Computed values

Calculations on LuO₆Sr₂Ta (space group C2/m) with r²SCAN yield a net magnetization of 0.0 Bohr magnetons per atom. With r²SCAN, we obtain for CoGe₂Sc₂ (space group C2/m) a net magnetization of 0.0 Bohr magnetons per atom. Calculations on BaFeH₈ (space group Amm2) with r²SCAN yield a net magnetization of 0.0 Bohr magnetons per atom. With r2SCAN+U, we obtain for CFKMnO₃ (space group P-6c2) a net magnetization of 0.0 Bohr magnetons per atom. With r²SCAN, we obtain for B₄CoFe₂Mn (space group Pm) a net magnetization of 0.0 Bohr magnetons per atom. With r²SCAN, we obtain for La2CoCrO6 (space group Fm-3m) a net magnetization of 0.0 Bohr magnetons per atom. Calculations on KMn₂P₂ (space group P-3m1) with r²SCAN yield a net magnetization of 0.0 Bohr magnetons per atom. Calculations on GdIr₄Zr (space group F-43m) with r²SCAN yield a net magnetization of 1.2 Bohr magnetons per atom. With r²SCAN, we obtain for Ge₂MnRuSr₂ (space group P4/nmm) a net magnetization of 0.0 Bohr magnetons per atom. With r²SCAN, we obtain for CaH₄Li₂ (space group Cm) a net magnetization of 0.0 Bohr magnetons per atom. With HSE06, we obtain for elpasolite F₆K₂NaSc (space group Fm-3m) a net magnetization of 0.0 Bohr magnetons per atom. Calculations on HfO₄Th (space group I4₁/amd) with r2SCAN+rVV10 yield a net magnetization of 0.0 Bohr magnetons per atom. Calculations on BiSnO2Cl (space group I4mm) with r2SCAN+rVV10 yield a net magnetization of 0.0 Bohr magnetons per atom. Calculations on CsCu3CdF12 (space group R3m) with r²SCAN yield a net magnetization of 0.0 Bohr magnetons per atom. With PBE, we obtain for CuRbSe₄Sm₂ (space group Cmcm) (remark: 4f moments left out) a net magnetization of 0.0 Bohr magnetons per atom. With HSE06, we obtain for Ba₂O₆TiZr (space group P4mm) a net magnetization of 0.0 Bohr magnetons per atom. With r²SCAN, we obtain for La2CoRuO6 (space group P21/c) a net magnetization of 0.0 Bohr magnetons per atom. With optB86b-vdW, we obtain for AsRbSn (space group P6₃mc) a net magnetization of 0.0 Bohr magnetons per atom. With r2SCAN+U+rVV10, we obtain for Cl₄CoCs (space group I4₁/a) a net magnetization of 0.0 Bohr magnetons per atom. Calculations on NaRh4S8 (space group R3m) with r²SCAN (remark: the magnetic order is undecided) yield a net magnetization of 0.1 Bohr magnetons per atom. With r²SCAN, we obtain for Ba₅Nb₂O₁₁ (space group C2) a net magnetization of 0.0 Bohr magnetons per atom. With PBE, we obtain for FeNiZr₄ (space group I422) a net magnetization of 0.0 Bohr magnetons per atom. Calculations on BaCo₂O₄ (space group Cmc2₁) with r2SCAN+U yield a net magnetization of 0.0 Bohr magnetons per atom. Calculations on Cr₃FO₇Re (space group Amm2) with r²SCAN yield a net magnetization of 0.0 Bohr magnetons per atom.